Simulation summary

Formula  Symmetry  Functional  Result
Ra2OsH6 (radium osmium hydride)  Fm-3m  r²SCAN  mean Bader charge (Ra) 1.48 e; mean Bader charge (Os) 0.08 e; mean Bader charge (H) -0.51 e
V3W4Mo4  C2/m  r²SCAN  mean Bader charge (V) 0.73 e; mean Bader charge (W) -0.38 e; mean Bader charge (Mo) -0.17 e
ScSe2 (scandium selenide)  P-1  r²SCAN+rVV10  mean Bader charge (Sc) 1.79 e; mean Bader charge (Se) -0.89 e
TlCuHgS2 (thallium copper mercury sulfide)  P2/c  r²SCAN+rVV10  mean Bader charge (Tl) 0.64 e; mean Bader charge (Cu) 0.40 e; mean Bader charge (Hg) 0.48 e; mean Bader charge (S) -0.76 e
Ta3Nb4Au2  C2/m  r²SCAN  mean Bader charge (Ta) 0.37 e; mean Bader charge (Nb) 0.47 e; mean Bader charge (Au) -1.49 e
Sr3Pd4Ge2 (strontium palladium germanide)  C2/m  r²SCAN  mean Bader charge (Sr) 1.38 e; mean Bader charge (Pd) -0.89 e; mean Bader charge (Ge) -0.29 e
V3Mo2B6 (vanadium molybdenum boride)  Cmmm  r²SCAN  mean Bader charge (V) 1.22 e; mean Bader charge (Mo) 0.60 e; mean Bader charge (B) -0.81 e
As1 Se2 Zr6  Pnnm  r²SCAN  mean Bader charge (Zr) 0.83 e; mean Bader charge (As) -1.89 e; mean Bader charge (Se) -1.55 e
TbFe2B2 (terbium iron boride)  I4/mmm  r²SCAN  mean Bader charge (Tb) 1.64 e; mean Bader charge (Fe) 0.14 e; mean Bader charge (B) -0.96 e
LaPt5Sb (lanthanum platinum antimonide)  R-3  r²SCAN  mean Bader charge (La) 1.73 e; mean Bader charge (Pt) -0.50 e; mean Bader charge (Sb) 0.79 e
Ag1 Au2 Ge1 Se4  I222  r²SCAN+rVV10  mean Bader charge (Ag) 0.36 e; mean Bader charge (Au) 0.07 e; mean Bader charge (Ge) 0.99 e; mean Bader charge (Se) -0.37 e
Sr2Ir4GaSn3 intermetallic  P-4m2  r²SCAN  mean Bader charge (Sr) 1.43 e; mean Bader charge (Ir) -1.23 e; mean Bader charge (Ga) 0.47 e; mean Bader charge (Sn) 0.53 e
Nb2Ni2Zn intermetallic  P4/mbm  r²SCAN  mean Bader charge (Nb) 1.14 e; mean Bader charge (Ni) -1.04 e; mean Bader charge (Zn) -0.20 e
CsCl-type muriate of potash  -  r²SCAN+rVV10  mean Bader charge (K) 0.85 e; mean Bader charge (Cl) -0.85 e
Ti2ZnO (titanium zinc oxide)  Cmcm  r²SCAN  mean Bader charge (Ti) 1.16 e; mean Bader charge (Zn) -0.83 e; mean Bader charge (O) -1.49 e
YAu4Ge2 (yttrium gold germanide)  Cmmm  r²SCAN  mean Bader charge (Y) 1.83 e; mean Bader charge (Au) -0.49 e; mean Bader charge (Ge) 0.07 e
Ru2NbIn intermetallic  P4/mmm  r²SCAN  mean Bader charge (Ru) -0.91 e; mean Bader charge (Nb) 1.35 e; mean Bader charge (In) 0.46 e
Na4Y3ScO8 (sodium yttrium scandium oxide)  R-3m  r²SCAN  mean Bader charge (Na) 0.86 e; mean Bader charge (Y) 2.14 e; mean Bader charge (Sc) 2.06 e; mean Bader charge (O) -1.49 e
Ba2Sr3In5Sn intermetallic  P-6m2  r²SCAN  mean Bader charge (Ba) 1.12 e; mean Bader charge (Sr) 1.30 e; mean Bader charge (In) -0.78 e; mean Bader charge (Sn) -2.26 e
Sr8Bi5Cl (strontium bismuth chloride)  I-4  r²SCAN+rVV10  mean Bader charge (Sr) 1.37 e; mean Bader charge (Bi) -2.00 e; mean Bader charge (Cl) -0.96 e
Hg5Se4S  R3m  r²SCAN+rVV10  mean Bader charge (Hg) 0.46 e; mean Bader charge (Se) -0.43 e; mean Bader charge (S) -0.59 e
TiMoZn4 intermetallic  F-43m  r²SCAN  mean Bader charge (Ti) 1.30 e; mean Bader charge (Mo) -0.09 e; mean Bader charge (Zn) -0.30 e
Sr5Ge4 (strontium germanide)  C2/m  r²SCAN  mean Bader charge (Sr) 1.28 e; mean Bader charge (Ge) -1.60 e
As4 Ni1 Pd3 Ti2 Zr1  Pm  r²SCAN  mean Bader charge (Zr) 1.70 e; mean Bader charge (Ti) 1.46 e; mean Bader charge (Ni) -0.10 e; mean Bader charge (Pd) -0.50 e; mean Bader charge (As) -0.75 e